Computed values

Formula & Symmetry & Method & Result \\
\hline
Nb$_{2}$SiTe$_{4}$ & P2$_{1}$/c, No. 14 & r2SCAN+rVV10 & occupation n_4d per Nb atom 4.4; mean energy of the filled niobium 4d states measured from the valence band edge -2.63 eV; occupation n_3p per Si atom 2.7; occupation n_5s per Te atom 1.8; mean energy of the filled tellurium 5s states measured from the valence band edge -11.55 eV; occupation n_5p per Te atom 4.1 \\
Ag$_{4}$RhMg$_{5}$ & P4/mmm, No. 123 & DFT (r2SCAN) & occupation n_4d per Rh atom 8.9; E$_{F}$-referenced center of mass of the occupied Rh 4d partial DOS -2.01 eV; occupation n_4d per Ag atom 9.9; E$_{F}$-referenced center of mass of the occupied Ag 4d partial DOS -5.38 eV \\
PtNi$_{2}$Rb$_{2}$Se$_{4}$ & Fmmm, No. 69 & r2SCAN+rVV10 & occupation n_4p per Rb atom 6.0; mean energy of the filled rubidium 4p states measured from the valence band edge -11.67 eV; occupation n_3d per Ni atom 8.8; mean energy of the filled nickel 3d states measured from the valence band edge -1.42 eV; occupation n_5d per Pt atom 8.8; mean energy of the filled platinum 5d states measured from the valence band edge -2.91 eV \\
In$_{2}$AgPt$_{2}$ & P4/mbm, No. 127 & DFT (r2SCAN) & occupation n_5d per Pt atom 9.1; E$_{F}$-referenced center of mass of the occupied Pt 5d partial DOS -3.27 eV; occupation n_4d per Ag atom 9.8; E$_{F}$-referenced center of mass of the occupied Ag 4d partial DOS -4.53 eV; occupation n_5s per In atom 1.1; E$_{F}$-referenced center of mass of the occupied In 5s partial DOS -6.49 eV \\